Simulation summary

compound, space group, case, functional, remark, result, experimental value
orthorhombic InGaAlP3, Cmc21, "(110)-oriented surface, 7.7 Å thick film", PBEsol+D3(BJ), -, E_vac − E_CBM 3.66 eV, -
RhCo6Ni2Al3, Fmmm, "neutral Al vacancy (next to 8 Co, 3 Ni and 1 Rh), 36-atom cell", r2SCAN meta-GGA, -, N(E) within ~0.4 eV of EF 0.729 states/eV per atom; electron spin polarization in an energy window around EF -55.83 %; M_tot per cell 35.61 μB; largest local spin magnetic moment μ_spin 1.989 μB, -
monoclinic Ag2GaAl6, C2/m, "(100)-oriented surface, 8.5 Å thick film", r2SCAN meta-GGA, -, calculated Eg 0.00 eV, -
Ti4CoPd, P4/mmm, "neutral Co vacancy, 24-atom cell, from the pure elements", r2SCAN+rVV10, -, defect formation enthalpy ΔHf 2.06 eV, -
rhombohedral La3ScO, R-3m, "S_{O}, 1-in-7 replacement", r2SCAN meta-GGA, -, N(E) within ~0.4 eV of EF 1.014 states/eV per atom, -
tetragonal La2Ta2O5Se2, I4/mmm, "(101)-oriented surface, 4.0 Å thick film", r2SCAN meta-GGA, -, work function 2.87 eV, -
tetragonal Pt7ZnSi2, I4/mmm, -, MACE-MPA-0 (machine-learned potential), -, volume 15.5 A^3/atom, -
Tl2PtBr4, P4/mmm, -, DFT (PBEsol), -, average electron effective mass 0.56 m_e, -
trigonal In5GaSe3S3, P3m1, "Si_{Ga}, 1-in-4 replacement", HSE06+D3(BJ), doubtful: it includes the strain energy of another functional's geometry, energy of substitution 2.11 eV, -
trigonal Li2TiN2, P-3m1, -, DFT (PBEsol), -, volume 8.7 A^3/atom, -
monoclinic Fe3Pt6MnNi2, C2/m, -, PBEsol+DMFT, not the ground state, maximum dynamically screened moment of a d shell in the paramagnetic state 3.804 μB; maximum short-time (τ = 0) d-shell moment 3.929 μB, -
CaRh2Si2, I4/mmm, "Ge substituting for Si, 1 in 10", r2SCAN meta-GGA, -, energy of substitution 0.43 eV, -
TiNi9Sb2, P4/mmm, "neutral Ni vacancy (site 4 of 4), 48-atom cell", HSE06 hybrid DFT, -, N(E) within ~0.4 eV of EF 0.414 states/eV per atom, -
Hf2Zr4Pt3AuNi2Al6, Cm, -, r2SCAN meta-GGA, -, ρ_calc 9.595 g/cm^3; nearest-neighbor distance averaged over all atoms 2.627 angstrom; a-axis length 14.00 angstrom; b lattice parameter 7.249 angstrom; unit-cell edge length c 7.029 angstrom; interaxial angle β in the conventional cell 120.1 °, -
triclinic Ba2SiGeTe6, P1, -, DFT-LDA, doubtful: it includes the strain energy of another functional's geometry, "energy of mixing ΔE_mix (reference states: BaSiTe3 and BaGeTe3, both in space group P-1) 1.814 meV/atom", -
orthorhombic perovskite yttrium indate, -, "(001)-oriented surface, 5.5 Å thick film", HSE06 hybrid DFT, -, VBM depth below vacuum 6.78 eV, -
orthorhombic ordered FeGa0.25Al0.75, Pmmm, "Co_{Fe} (next to 8 Al), 1-in-16 replacement", SOGGA, -, N(E) within ~0.4 eV of EF 1.048 states/eV per atom; electron spin polarization in an energy window around EF -56.40 %; M_tot per cell 10.24 μB; largest local spin magnetic moment μ_spin 1.007 μB, -
Ag, Fm-3m, "(311) surface, 12.2 Å film", r2SCAN meta-GGA, -, calculated Eg 0.00 eV, "bulk Ag (Fm-3m): band gap = 0 eV (a metal, no gap)"
monoclinic BaGe6, P21/m, -, rev-vdW-DF2, -, N(E) within ~0.4 eV of EF 0.338 states/eV per atom, -
trigonal Zr3NbAl2C2, P3m1, "(11-20)-oriented surface, 4.8 Å thick film", HSE06 hybrid DFT, -, calculated Eg 0.00 eV, -
V6IrGa, Pm-3, "Li substituting for Ga, 1 in 4", r2SCAN+rVV10, -, energy of substitution 2.70 eV, -
Sn3GeS4Se4, Pm, "sheet, 1 layer", optB88-vdW, -, calculated minimum direct band gap 0.655 eV, -
trigonal Nb2MoAl3N6, P3m1, "V_{N}^{0} (next to 1 Mo and 3 Nb), supercell of 48 atoms", r2SCAN meta-GGA, "doubtful: the cells may differ in a second way, such as a distortion that only some of them made, so their differences needn't come from the stated change", largest displacement of a host atom 0.550 angstrom, -
Pd5Sn, R32, "neutral H interstitial, 24-atom cell, Sn-rich", r2SCAN+rVV10, -, defect formation enthalpy ΔHf -0.04 eV, -
rhombohedral PbBi2Po4, R-3m, -, r2SCAN+rVV10, -, calculated Eg 0.20 eV, -
tetragonal ordered GaP0.2As0.8, I-4m2, "(100)-oriented surface, 4.0 Å thick film", r2SCAN+D3(BJ), -, VBM depth below vacuum 5.43 eV, -
cubic Rb2AgCrCl6, Fm-3m, "Ag_{Cr}^{0}, supercell of 40 atoms", DFT (PBEsol), doubtful, M_tot per cell 9 μB, -
CaAuZn3, Cmcm, -, SevenNet-0 (machine-learned potential), without LO-TO splitting, ω_max(Γ) 192 cm-1, -
orthorhombic BaSrGe3, Cmcm, -, rev-vdW-DF2, -, N(E) within ~0.2 eV of EF 0.510 states/eV per atom, -
monoclinic Y4CTe2, C2/m, "(001)-oriented surface, 21.8 Å thick film", HSE06 hybrid DFT, doubtful: it includes the strain energy of another functional's geometry, surface energy 0.51 J/m2, -
tetragonal dimanganese boride, I4/mcm, -, r2SCAN meta-GGA, -, a-axis length 5.022 angstrom; unit-cell edge length c 4.069 angstrom, "a = 5.15, c = 4.21 Å (CuAl2 type (C16))"
BaAu2Si, I41/amd, "(110) surface, 5.6 Å film", DFT (PBEsol), -, surface energy 0.74 J/m2, -